Relaxed structures from a DFT study of these cases:
- N on O's site with added H near the interface of amorphous HfO2 on amorphous InGa3Zn2O8
- N on O's site near the interface of amorphous HfO2 on amorphous InGa3Zn2O8

They can include metastable forms and reference structures, such as a clean host or a free molecule. Learned potentials proposed many of the starting structures, and made any amorphous part.

A periodic cell (Ga30HHf40In10NO159Zn20, charge +6), relaxed in r2SCAN:
261
Lattice="11 0 0 0 11 0 0 0 25.96" pbc="T T T"
O 6.374 8.248 0.016
Ga 0.853 4.878 0.243
O 0.568 1.329 0.461
Ga 1.833 9.261 0.583
O 4.534 5.66 0.701
O 4.432 10.89 0.668
O 0.68 7.848 0.756
Zn 4.837 1.821 0.945
O 3.492 8.395 0.932
O 10.231 5.768 0.986
In 9.678 2.375 1.084
O 7.64 9.891 1.405
O 1.826 5.52 1.734
O 7.24 5.787 1.672
Zn 7.262 0.792 1.801
Zn 7.131 7.867 1.825
In 9.753 9.804 1.92
O 0.974 10.266 1.913
O 3.19 1.91 2.072
Zn 5.764 4.512 2.074
Ga 4.588 9.701 2.126
Ga 1.404 1.254 2.167
O 6.199 2.556 2.159
Ga 0.448 6.758 2.338
O 9.158 7.759 2.313
Zn 2.703 3.782 2.376
O 9.324 0.817 2.506
Ga 8.921 5.426 2.549
In 3.448 6.754 2.457
O 0.808 3.08 2.551
O 8.859 3.576 2.568
O 5.306 8.002 2.833
O 5.795 10.997 3.063
O 4.183 4.747 3.296
O 1.642 7.823 3.251
O 3.352 10.123 3.421
Zn 4.097 0.987 3.636
O 10.577 5.698 3.609
Zn 7.519 2.75 3.669
Ga 1.522 9.655 3.684
O 1.156 0.662 4.016
Ga 0.386 4.085 4.069
O 10.267 9.593 4.125
O 8.093 5.987 4.225
In 10.064 0.777 4.51
In 9.052 7.84 4.469
Ga 6.742 10.531 4.542
O 3.615 6.885 4.685
Ga 5.501 7.741 4.701
O 7.114 8.762 4.746
O 7.998 0.882 4.99
O 10.339 2.879 5.023
O 6.556 3.482 5.112
O 1.872 4.608 5.114
Ga 3.708 5.015 5.104
O 3.659 1.902 5.209
Ga 7.23 5.098 5.54
O 1.727 9.422 5.58
O 5.802 6.229 5.732
Ga 2.772 7.98 5.901
In 1.968 0.97 5.961
O 5.876 0.084 6.076
Zn 5.051 2.73 6.17
O 4.57 8.556 6.338
O 9.823 7.703 6.404
Zn 10.963 9.256 6.39
O 10.791 0.246 6.53
Ga 7.466 0.947 6.82
Ga 10.525 3.069 6.824
O 4.038 4.401 6.889
Zn 1.698 5.074 7.067
O 8.101 5.075 7.188
Ga 4.722 10.201 7.162
O 1.227 2.475 7.256
O 10.792 4.812 7.267
O 2.073 7.087 7.333
Ga 9.588 6.188 7.386
Zn 5.496 7.067 7.434
O 3.074 10.964 7.481
O 9.123 2.106 7.6
O 6.316 2.204 7.582
O 8.278 10.572 7.866
Ga 9.954 0.365 8.228
O 7.072 7.516 8.413
In 7.751 3.489 8.533
O 0.346 9.707 8.538
O 5.705 10.236 8.729
Ga 4.24 4.481 8.823
Zn 1.931 2.212 8.94
Ga 7.391 9.239 8.919
Ga 2.153 10.162 8.886
O 4.467 6.412 9.008
O 2.273 5.164 9.136
O 9.973 6.706 9.123
Ga 2.658 7.127 9.108
Zn 5.52 1.314 9.201
O 3.875 2.676 9.261
O 3.402 8.9 9.363
Ga 10.605 8.385 9.616
O 6.125 4.455 9.666
O 7.263 1.828 9.992
O 2.126 0.568 10.051
O 9.993 0.805 10.056
O 8.963 9.102 10.148
In 6.282 6.558 10.229
O 8.87 4.049 10.406
O 1.203 7.68 10.369
Ga 4.765 9.73 10.511
O 0.922 2.827 10.6
Ga 9.479 5.785 10.64
Ga 1.576 4.52 10.713
O 6.368 8.749 10.737
O 4.942 0.511 10.917
Ga 8.38 0.762 10.96
Zn 0.579 0.512 11.19
Zn 7.125 3.402 11.177
In 3.497 1.916 11.279
O 3.286 4.152 11.446
O 8.093 6.696 11.389
O 0.065 5.277 11.531
Ga 7.992 8.646 11.763
In 10.207 3.043 11.938
O 5.177 6.42 12.087
O 3.84 9.126 12.124
O 0.691 9.814 12.101
Ga 1.2 8.086 12.223
H 4.17 8.224 12.262
O 8.119 10.498 12.27
O 8.364 2.012 12.432
Ga 3.702 5.46 12.598
N 6.206 3.467 12.931
O 2.261 6.667 12.94
O 0.12 1.425 13.015
O 2.945 1.023 13.062
O 5.155 2.869 13.142
O 10.663 7.465 13.164
O 1.416 3.901 13.392
Zn 6.092 7.211 13.537
O 9.641 4.255 13.612
O 7.625 8.28 13.575
Hf 0.219 5.561 13.687
Zn 3.337 10.208 13.684
Zn 0.083 10.449 13.737
Hf 8.08 0.61 14.032
O 6.728 3.984 13.963
Hf 1.716 2.141 14.162
O 4.044 5.34 14.414
Zn 9.169 7.799 14.542
O 1.97 8.832 14.518
O 9.525 10.608 14.907
Hf 2.969 7.144 15.004
O 4.939 7.84 14.958
O 6.534 0.082 15.149
O 1.109 0.238 15.322
O 8.818 2.162 15.263
O 9.699 6.061 15.272
Hf 8.637 4.233 15.378
O 1.359 5.864 15.397
O 3.502 2.528 15.45
O 4.11 10.349 15.463
Hf 5.047 4.098 15.647
O 0.773 2.671 15.966
O 6.876 5.255 16.057
Hf 5.885 9.242 16.117
Hf 10.369 1.167 16.248
Hf 4.842 0.983 16.345
O 7.67 8.275 16.402
Hf 1.356 9.53 16.489
O 6.048 2.614 16.624
O 10.77 8.063 16.689
O 2.605 7.804 16.84
Hf 0.027 6.022 16.924
O 9.769 4.346 17.033
Hf 2.333 3.131 17.244
O 4.091 4.396 17.294
O 10.682 10.488 17.444
Hf 6.765 6.497 17.698
O 5.331 7.925 17.722
O 5.597 10.681 17.711
Hf 9.165 8.856 17.798
O 2.548 10.191 17.915
O 3.833 1.822 17.961
O 9.745 1.836 18.01
O 1.432 4.761 17.98
O 8.176 10.511 18.311
O 1.403 2.056 18.62
O 8.37 7.11 18.665
Hf 3.457 8.223 18.675
Hf 5.413 3.236 18.768
Hf 10.437 3.574 18.944
O 6.192 5.062 18.862
O 10.687 5.982 18.95
O 1.541 7.843 19.278
Hf 9.909 0.308 19.415
Hf 2.802 0.625 19.448
Hf 6.568 0.176 19.613
O 6.98 2.296 19.649
O 3.638 6.409 19.623
O 10.013 9.055 19.626
O 8.844 4.409 19.841
Hf 1.595 5.842 19.96
O 4.755 1.043 20.153
O 3.527 9.605 20.16
O 0.851 10.937 20.211
O 4.341 3.608 20.376
O 10.024 2.108 20.48
O 0.717 4.038 20.491
Hf 9.374 6.325 20.476
O 8.332 0.194 20.724
Hf 0.786 8.977 20.798
O 6.247 9.754 21.032
O 2.472 1.756 21.2
Hf 4.516 5.408 21.338
O 0.215 6.877 21.349
Hf 7.79 3.36 21.351
O 8.178 7.64 21.408
Hf 0.63 2.294 21.663
O 6.538 4.938 21.73
O 2.501 5.675 21.782
O 5.273 7.219 22.015
Hf 4.427 9.123 21.975
Hf 8.184 9.612 22.012
Hf 4.31 2.067 22.072
O 10.311 9.567 22.133
O 8.948 5.255 22.235
O 2.291 8.509 22.181
O 6.329 2.228 22.442
O 4.276 0.036 22.597
O 4.181 4.028 22.908
Hf 7.192 6.601 22.909
O 8.775 2.735 23.013
O 0.531 3.481 23.241
Hf 1.615 6.83 23.197
O 0.488 0.939 23.31
O 7.234 8.625 23.565
O 8.702 10.733 23.69
Hf 9.658 4.362 23.972
Hf 10.716 10.2 23.991
O 3.209 1.761 24.126
O 0.297 8.229 24.062
O 4.293 8.937 24.082
Hf 7.179 2.103 24.406
O 5.828 5.901 24.424
O 3.131 6.355 24.404
O 0.306 5.791 24.542
O 8.609 6.339 24.534
O 6.093 0.274 24.646
Hf 3.933 10.881 24.633
Hf 1.297 2.201 24.766
Hf 4.155 4.429 24.87
O 1.907 10.299 25.029
O 8.074 3.811 25.155
Hf 7.476 9.926 25.264
O 5.469 2.957 25.36
Hf 4.674 7.424 25.382
Hf 10.154 7.332 25.486
O 10.693 3.485 25.598
O 2.349 3.831 25.616
O 9.606 9.357 25.663
Zn 7.233 5.424 25.774
O 8.181 1.174 25.952

A periodic cell (Ga30HHf40In10NO159Zn20, charge +6), relaxed in HSE06:
261
Lattice="11 0 0 0 11 0 0 0 25.96" pbc="T T T"
O 6.372 8.25 0.011
Ga 0.85 4.886 0.231
O 0.577 1.35 0.483
Ga 1.827 9.26 0.585
O 4.531 5.668 0.696
O 0.678 7.847 0.745
O 4.444 10.893 0.664
Zn 4.831 1.829 0.948
O 3.488 8.399 0.925
O 10.229 5.776 0.981
In 9.673 2.363 1.073
O 7.649 9.89 1.391
O 1.826 5.525 1.716
O 7.25 5.778 1.674
Zn 7.261 0.782 1.787
Zn 7.133 7.86 1.813
In 9.75 9.8 1.922
O 0.96 10.263 1.91
O 3.195 1.912 2.088
Zn 5.762 4.515 2.079
Ga 4.597 9.704 2.114
Ga 1.407 1.265 2.184
O 6.207 2.554 2.151
Ga 0.449 6.752 2.325
O 9.159 7.768 2.316
Zn 2.704 3.792 2.373
In 3.44 6.762 2.445
O 9.332 0.808 2.5
Ga 8.932 5.408 2.544
O 0.836 3.084 2.585
O 8.87 3.562 2.556
O 5.297 8.002 2.822
O 5.801 10.989 3.068
O 1.647 7.821 3.224
O 4.173 4.769 3.297
O 3.354 10.117 3.396
Zn 4.087 0.974 3.643
O 10.59 5.685 3.593
Zn 7.524 2.74 3.66
Ga 1.538 9.648 3.659
O 1.162 0.646 4.02
Ga 0.4 4.087 4.089
O 10.247 9.586 4.131
O 8.118 5.967 4.226
In 10.074 0.774 4.495
In 9.035 7.834 4.455
Ga 6.758 10.532 4.539
O 3.611 6.908 4.687
Ga 5.497 7.746 4.684
O 7.11 8.758 4.722
O 8.014 0.876 4.988
O 10.358 2.864 5.023
O 6.535 3.481 5.084
O 1.886 4.62 5.132
Ga 3.714 5.046 5.105
O 3.674 1.795 5.273
Ga 7.221 5.084 5.521
O 1.734 9.417 5.552
O 5.803 6.229 5.7
Ga 2.795 8.005 5.915
In 1.966 0.894 5.986
O 5.918 0.065 6.087
Zn 5.054 2.719 6.169
O 4.59 8.562 6.334
Zn 10.95 9.247 6.319
O 9.836 7.668 6.369
O 10.775 0.222 6.509
Ga 7.496 0.942 6.822
Ga 10.55 3.028 6.821
O 4.058 4.402 6.877
Zn 1.7 5.118 7.073
O 10.811 4.778 7.238
O 8.106 5.038 7.158
Ga 4.75 10.207 7.158
O 1.219 2.387 7.272
Ga 9.593 6.14 7.329
O 2.111 7.118 7.356
Zn 5.523 7.062 7.41
O 3.075 10.87 7.507
O 9.134 2.089 7.601
O 6.338 2.192 7.58
O 8.29 10.562 7.87
Ga 9.975 0.337 8.217
O 7.079 7.511 8.405
In 7.768 3.475 8.535
O 0.387 9.696 8.511
O 5.707 10.225 8.734
Ga 4.267 4.484 8.805
Ga 7.409 9.227 8.918
Zn 1.916 2.23 8.972
O 4.489 6.412 8.976
Ga 2.179 10.145 8.956
O 9.962 6.659 9.06
Ga 2.692 7.119 9.129
Zn 5.544 1.327 9.214
O 2.296 5.179 9.167
O 3.874 2.7 9.291
Ga 10.594 8.34 9.483
O 6.145 4.451 9.644
O 3.386 8.89 9.579
O 10.037 0.753 10.039
O 7.292 1.827 9.996
O 2.126 0.587 10.071
O 9.009 9.071 10.105
In 6.307 6.545 10.212
O 1.15 7.667 10.314
O 8.897 4.038 10.395
Ga 4.849 9.746 10.537
O 0.872 2.859 10.592
Ga 9.486 5.773 10.603
Ga 1.562 4.529 10.729
O 6.438 8.763 10.709
O 4.951 0.527 10.922
Ga 8.439 0.784 10.948
Zn 0.584 0.468 11.225
Zn 7.18 3.405 11.191
In 3.505 1.922 11.287
O 8.12 6.703 11.341
O 3.209 4.136 11.539
O 0.063 5.329 11.528
Ga 8.068 8.631 11.738
In 10.248 3.061 12.007
O 5.165 6.39 11.998
Ga 1.033 8.02 12.145
H 3.628 8.393 12.127
O 0.963 9.82 12.201
O 8.228 10.497 12.238
O 4.207 9.132 12.342
O 8.404 2.016 12.424
Ga 3.702 5.507 12.584
N 6.203 3.463 12.942
O 2.284 6.782 12.903
O 0.124 1.385 13.023
O 2.945 1.081 13.074
O 5.146 2.89 13.088
O 10.543 7.489 13.108
Zn 5.706 7.743 13.232
O 1.234 3.893 13.399
O 7.486 8.352 13.493
O 9.543 4.305 13.607
Hf 0.106 5.612 13.688
Zn 3.243 10.255 13.709
Zn 0.13 10.389 13.782
Hf 8.114 0.596 14.011
O 6.682 3.955 13.989
Hf 1.687 2.162 14.174
O 3.971 5.36 14.411
O 1.947 8.88 14.611
Zn 8.779 7.699 14.658
O 9.551 10.623 14.912
Hf 2.926 7.168 15.01
O 4.875 7.872 14.996
O 6.561 0.096 15.135
O 8.824 2.161 15.253
O 9.631 6.088 15.286
O 1.116 0.262 15.368
Hf 8.591 4.22 15.395
O 1.284 5.908 15.359
O 3.494 2.569 15.452
O 4.142 10.401 15.453
Hf 5.017 4.159 15.648
O 0.769 2.684 15.981
O 6.856 5.263 16.085
Hf 5.846 9.272 16.115
Hf 4.867 1.028 16.331
Hf 10.368 1.17 16.253
O 7.669 8.281 16.377
Hf 1.334 9.523 16.54
O 6.04 2.672 16.616
O 10.768 8.057 16.77
Hf 0.001 6.024 16.929
O 2.58 7.78 16.87
O 9.747 4.353 17.031
Hf 2.332 3.135 17.251
O 4.073 4.415 17.308
O 10.661 10.495 17.46
Hf 6.745 6.507 17.712
O 5.334 7.956 17.733
O 5.61 10.722 17.694
Hf 9.159 8.861 17.821
O 2.563 10.176 17.932
O 3.843 1.833 17.954
O 9.745 1.841 18.016
O 1.407 4.763 17.967
O 8.167 10.512 18.33
O 1.415 2.052 18.623
O 8.359 7.116 18.663
Hf 3.45 8.216 18.685
Hf 5.405 3.256 18.763
Hf 10.432 3.576 18.945
O 6.176 5.082 18.877
O 10.676 5.971 18.961
O 1.536 7.844 19.298
Hf 9.905 0.314 19.421
Hf 2.803 0.627 19.448
Hf 6.565 0.188 19.617
O 3.625 6.403 19.63
O 10.003 9.069 19.64
O 6.962 2.307 19.651
O 8.841 4.405 19.853
Hf 1.583 5.845 19.964
O 4.746 1.042 20.159
O 3.537 9.598 20.166
O 0.854 10.931 20.206
O 4.343 3.611 20.381
O 10.039 2.106 20.479
O 0.715 4.035 20.489
Hf 9.365 6.321 20.483
O 8.324 0.205 20.73
Hf 0.78 8.979 20.806
O 6.251 9.762 21.034
O 2.468 1.752 21.204
Hf 4.505 5.41 21.343
Hf 7.768 3.375 21.357
O 0.207 6.877 21.352
O 8.175 7.641 21.41
Hf 0.631 2.298 21.667
O 6.525 4.951 21.734
O 2.49 5.681 21.783
O 5.265 7.222 22.012
Hf 4.433 9.132 21.974
Hf 8.184 9.615 22.007
Hf 4.305 2.068 22.068
O 10.309 9.577 22.136
O 8.929 5.259 22.239
O 2.286 8.512 22.182
O 6.319 2.241 22.451
O 4.275 0.041 22.604
O 4.168 4.028 22.907
Hf 7.183 6.61 22.908
O 8.757 2.747 23.01
O 0.517 3.477 23.247
Hf 1.614 6.839 23.195
O 0.482 0.945 23.323
O 7.233 8.63 23.558
O 8.705 10.721 23.692
Hf 9.652 4.361 23.971
Hf 10.715 10.201 23.991
O 3.198 1.757 24.134
O 0.292 8.23 24.057
O 4.29 8.943 24.081
Hf 7.164 2.116 24.408
O 5.822 5.908 24.424
O 3.132 6.36 24.401
O 0.302 5.794 24.538
O 8.608 6.343 24.53
O 6.097 0.281 24.648
Hf 3.93 10.882 24.633
Hf 1.292 2.207 24.773
Hf 4.149 4.441 24.863
O 1.906 10.302 25.038
O 8.07 3.816 25.149
Hf 7.478 9.926 25.255
O 5.457 2.968 25.359
Hf 4.67 7.43 25.38
Hf 10.156 7.334 25.479
O 10.687 3.49 25.605
O 2.345 3.838 25.608
O 9.61 9.355 25.661
Zn 7.237 5.431 25.769
O 8.183 1.187 25.946

A periodic cell (Ga30HHf40In10NO159Zn20, charge +6), relaxed in HSE06:
261
Lattice="11 0 0 0 11 0 0 0 25.96" pbc="T T T"
O 6.377 8.254 0.009
Ga 0.85 4.888 0.231
O 0.58 1.354 0.479
Ga 1.829 9.264 0.584
O 4.534 5.675 0.693
O 0.679 7.851 0.746
O 4.444 10.897 0.662
O 3.491 8.402 0.923
Zn 4.833 1.831 0.953
O 10.231 5.78 0.981
In 9.679 2.367 1.076
O 7.65 9.896 1.388
O 1.829 5.526 1.714
O 7.249 5.78 1.677
Zn 7.265 0.788 1.787
Zn 7.132 7.864 1.815
In 9.75 9.8 1.922
O 0.962 10.266 1.908
O 3.195 1.914 2.088
Zn 5.77 4.513 2.09
Ga 4.597 9.707 2.114
Ga 1.408 1.265 2.182
O 6.212 2.553 2.154
Ga 0.454 6.752 2.324
O 9.152 7.768 2.317
Zn 2.703 3.792 2.378
In 3.445 6.764 2.444
O 9.334 0.81 2.5
Ga 8.932 5.413 2.548
O 0.833 3.084 2.582
O 8.87 3.566 2.555
O 5.298 8.005 2.822
O 5.801 10.99 3.066
O 1.651 7.823 3.221
O 4.175 4.77 3.294
O 3.353 10.12 3.394
Zn 4.088 0.975 3.644
O 10.592 5.688 3.592
Zn 7.532 2.738 3.666
Ga 1.536 9.65 3.658
O 1.161 0.648 4.019
Ga 0.396 4.086 4.088
O 10.248 9.585 4.125
O 8.123 5.965 4.235
In 10.073 0.771 4.495
In 9.036 7.835 4.459
Ga 6.757 10.535 4.538
O 3.613 6.905 4.684
Ga 5.5 7.746 4.685
O 7.112 8.761 4.721
O 8.012 0.881 4.985
O 10.351 2.864 5.019
O 6.53 3.485 5.078
O 1.885 4.619 5.127
Ga 3.714 5.044 5.104
O 3.671 1.803 5.27
Ga 7.223 5.081 5.529
O 1.732 9.414 5.549
O 5.807 6.231 5.701
Ga 2.795 8.003 5.911
In 1.963 0.902 5.983
O 5.915 0.071 6.082
Zn 5.051 2.724 6.17
O 4.59 8.562 6.329
Zn 10.956 9.241 6.332
O 9.829 7.67 6.378
O 10.774 0.22 6.506
Ga 7.492 0.95 6.821
Ga 10.538 3.035 6.818
O 4.057 4.406 6.876
Zn 1.698 5.118 7.07
Ga 4.748 10.207 7.15
O 10.807 4.784 7.227
O 8.101 5.027 7.17
O 1.209 2.392 7.264
Ga 9.582 6.139 7.336
O 2.107 7.121 7.352
Zn 5.521 7.058 7.413
O 3.072 10.871 7.499
O 9.129 2.093 7.604
O 6.333 2.198 7.578
O 8.285 10.564 7.864
Ga 9.969 0.341 8.21
O 7.081 7.501 8.405
O 0.385 9.689 8.507
In 7.756 3.472 8.566
O 5.704 10.215 8.724
Ga 4.268 4.482 8.811
Ga 7.405 9.221 8.906
Ga 2.176 10.143 8.947
Zn 1.915 2.231 8.959
O 4.487 6.412 8.977
O 9.96 6.65 9.068
Ga 2.69 7.117 9.125
Zn 5.54 1.318 9.204
O 2.29 5.18 9.156
O 3.869 2.694 9.275
Ga 10.59 8.334 9.482
O 3.379 8.887 9.573
O 6.134 4.446 9.658
O 10.039 0.76 10.032
O 7.289 1.81 9.982
O 2.122 0.586 10.061
O 9.006 9.075 10.095
In 6.304 6.534 10.218
O 1.145 7.667 10.319
O 8.873 4.035 10.425
Ga 4.844 9.738 10.531
O 0.88 2.86 10.586
Ga 9.481 5.767 10.613
Ga 1.57 4.53 10.723
O 6.435 8.76 10.701
O 4.937 0.518 10.905
Ga 8.432 0.767 10.929
Zn 0.585 0.47 11.215
In 3.501 1.924 11.272
Zn 7.133 3.352 11.256
O 8.121 6.71 11.346
O 3.235 4.145 11.501
O 0.067 5.318 11.528
Ga 8.059 8.633 11.726
In 10.226 3.052 11.963
O 5.149 6.408 11.998
Ga 1.034 8.028 12.148
H 3.645 8.38 12.135
O 0.961 9.828 12.198
O 8.23 10.491 12.227
O 4.209 9.134 12.34
O 8.393 2.004 12.405
O 5.535 2.987 12.569
Ga 3.702 5.494 12.587
O 2.274 6.773 12.908
O 0.148 1.414 13.008
O 2.983 1.1 13.078
O 10.552 7.484 13.122
Zn 5.724 7.728 13.242
O 1.356 3.935 13.4
O 7.043 4.067 13.503
O 7.497 8.359 13.492
N 5.957 3.485 13.61
O 9.659 4.252 13.636
Hf 0.166 5.603 13.686
Zn 3.262 10.265 13.704
Zn 0.151 10.414 13.781
Hf 8.113 0.595 13.994
Hf 1.708 2.186 14.158
O 3.986 5.37 14.415
Zn 8.847 7.707 14.596
O 1.958 8.888 14.605
O 9.56 10.632 14.893
Hf 2.938 7.181 15.007
O 4.889 7.878 15
O 6.564 0.106 15.127
O 8.81 2.16 15.244
O 9.649 6.083 15.269
O 1.126 0.267 15.369
O 3.512 2.578 15.438
Hf 8.613 4.224 15.37
O 1.307 5.916 15.379
O 4.15 10.405 15.452
Hf 4.998 4.198 15.71
O 0.761 2.693 15.957
O 6.85 5.258 15.99
Hf 5.862 9.279 16.114
Hf 10.368 1.173 16.238
Hf 4.877 1.038 16.315
O 7.683 8.279 16.362
Hf 1.344 9.528 16.537
O 6.04 2.696 16.614
O 10.78 8.059 16.763
Hf 10.996 6.023 16.925
O 2.602 7.79 16.867
O 9.723 4.365 17.036
Hf 2.316 3.117 17.245
O 4.014 4.404 17.343
O 10.664 10.498 17.448
Hf 6.777 6.508 17.657
O 5.357 7.945 17.728
O 5.621 10.729 17.685
Hf 9.167 8.863 17.808
O 3.842 1.822 17.941
O 2.569 10.173 17.935
O 9.751 1.845 18.003
O 1.371 4.734 17.968
O 8.174 10.513 18.321
O 1.413 2.03 18.616
O 8.365 7.115 18.649
Hf 3.466 8.211 18.685
Hf 5.399 3.228 18.777
O 6.202 5.046 18.768
Hf 10.429 3.581 18.94
O 10.68 5.987 18.96
O 1.552 7.844 19.299
Hf 9.917 0.316 19.409
Hf 2.811 0.621 19.444
Hf 6.577 0.188 19.612
O 3.633 6.399 19.636
O 10.012 9.068 19.629
O 6.974 2.305 19.655
O 8.845 4.412 19.855
Hf 1.584 5.844 19.963
O 4.758 1.065 20.145
O 3.561 9.602 20.157
O 0.862 10.928 20.206
O 4.356 3.631 20.392
O 10.046 2.105 20.469
O 0.715 4.036 20.486
Hf 9.364 6.329 20.477
O 8.337 0.201 20.719
Hf 0.779 8.976 20.802
O 6.257 9.773 21.036
O 2.475 1.761 21.195
O 0.208 6.88 21.349
Hf 7.768 3.385 21.356
Hf 4.495 5.423 21.365
O 8.176 7.649 21.404
Hf 0.635 2.299 21.661
O 6.525 4.968 21.71
O 2.479 5.68 21.786
O 5.266 7.233 22.018
Hf 4.438 9.14 21.974
Hf 8.19 9.621 22.006
Hf 4.306 2.078 22.072
O 10.313 9.578 22.134
O 8.926 5.268 22.239
O 2.291 8.516 22.175
O 6.319 2.255 22.452
O 4.279 0.05 22.599
O 4.167 4.034 22.916
Hf 7.188 6.617 22.907
O 8.759 2.753 23.006
O 0.516 3.479 23.242
Hf 1.615 6.847 23.196
O 0.487 0.947 23.317
O 7.239 8.634 23.557
O 8.709 10.727 23.69
Hf 9.653 4.367 23.968
Hf 10.72 10.206 23.99
O 3.198 1.762 24.129
O 0.296 8.235 24.057
O 4.293 8.952 24.08
Hf 7.167 2.123 24.409
O 5.826 5.913 24.42
O 3.136 6.367 24.396
O 0.304 5.798 24.537
O 8.61 6.35 24.53
O 6.1 0.286 24.646
Hf 3.933 10.89 24.632
Hf 1.293 2.212 24.769
Hf 4.151 4.447 24.874
O 1.909 10.305 25.037
O 8.068 3.824 25.142
Hf 7.482 9.932 25.255
O 5.458 2.971 25.363
Hf 4.674 7.437 25.377
Hf 10.158 7.338 25.479
O 10.687 3.494 25.602
O 2.345 3.841 25.606
O 9.612 9.359 25.66
Zn 7.238 5.439 25.77
O 8.187 1.194 25.944
